r2SCAN meta-GGA predicts that (0001) cleavage through a layer of substitutional Si on Ru sites in Ru [P6$_{3}$/mmc, hexagonal] (3.95 Si atoms/nm² (1 per 4 primitive surface cells), charge-neutral supercell, cleaved between atomic layers 2.13 Å apart, Si on the relaxed cleavage surface) has a vacuum work function (of the face with Si) of 4.8 eV.

r2SCAN meta-GGA gives (111) cleavage with H occupying interstitial sites on the fracture plane in Cu [Fm-3m, cubic] (6.03 H atoms/nm² (1 per 3 primitive surface cells), charge-neutral supercell, cleaved between atomic layers 2.06 Å apart, H on the relaxed cleavage surface) a vacuum work function (of the face with H) of 4.8 eV.

r²SCAN+rVV10 predicts that Rh(111) with a quarter monolayer of N (remark: the slab's magnetism may be an artefact; the added element's arrangement is assumed) has a vacuum work function of 5.7 eV.

r²SCAN+rVV10 on rescaled PBEsol geometries predicts that the (332) surface of Al3Sc (L12 structure, unreconstructed, vicinal to (111), second lowest-energy edge termination in PBEsol at midway chemical potentials, whose least coordinated atom is Sc with 7 neighbours, with 0.33 more Sc atoms per period than the crystal and its terraces would have) (remark: not checked against measurements) has a vacuum work function of 4.2 eV.

DFT (PBEsol) predicts that the (501) face of TiN [Fm-3m, cubic] (stepped surface with (100) terraces, unreconstructed) (remark: not checked against measurements) has a vacuum work function of 3.0 eV. In the lab, TiN (Fm-3m) shows a work function of 3.75 eV.

optB88-vdW//rev-vdW-DF2 predicts that the (101) face of CuAl$_{2}$ [I4/mcm, tetragonal] (outer planes as cut: Al/Al/Cu/Al at depths of 0.0/1.2/1.5/1.9 Å, axes: 6.0 × 6.0 × 4.9 Å) (remark: not checked against measurements) has a vacuum work function of 4.2 eV.

optB88-vdW//rev-vdW-DF2 gives the (011) face of ZrSi$_{2}$ [Cmcm, orthorhombic] (outer planes as cut: Si/Si/Zr/Si2 at depths of 0.0/0.4/0.6/1.1 Å, axes: 3.7 × 14.8 × 3.7 Å) (remark: not checked against measurements; the surface reconstructs far from this termination) a vacuum work function of 4.5 eV. When ZrSi2 (Cmcm) is measured, the work function is 3.8 eV (298 K).

r²SCAN+rVV10 predicts that the (100) surface of tungsten (remark: the program warned about an electronic state; the slab's magnetism may be an artefact) has a vacuum work function of 4.4 eV.

RPBE on rescaled PBEsol geometries predicts that the (132) face of CoSi$_{2}$ (fluorite structure, unreconstructed, vicinal to (111), terraces terminated by a complete Si-Co-Si trilayer, most stable edge termination in PBEsol at mid-range chemical potentials, lowest-coordinated atom 5-fold Si, Si excess of 1 per period relative to bulk plus terraces) (remark: not checked against measurements) has a vacuum work function of 4.8 eV.

r²SCAN+rVV10//rev-vdW-DF2 predicts that the (100) surface of PtSi [Pnma] (outer planes as cut: Si/Si/Pt/Pt at depths of 0.0/0.8/1.8/1.9 Å, axes: 5.7 × 3.6 × 6.0 Å) (remark: not checked against measurements) has a vacuum work function of 5.2 eV. As measured, PtSi (Pnma) has a work function of 5.4 eV (approximate mid-value of reported values).

RPBE//rev-vdW-DF2 predicts that the (110) face of PdAl [P2$_{1}$3, cubic] (outer planes as cut: AlPd/Pd/Pd/AlPd at depths of 0.0/0.7/1.0/1.7 Å) (remark: not checked against measurements) has a vacuum work function of 4.3 eV.

rev-vdW-DF2 gives the (110) face of Rh$_{2}$Si [Pnma, orthorhombic] (outer planes as cut: Rh/Rh/Rh/Rh at depths of 0.0/0.4/0.6/1.0 Å, axes: 5.5 × 3.9 × 7.4 Å) (remark: not checked against measurements) a vacuum work function of 4.8 eV.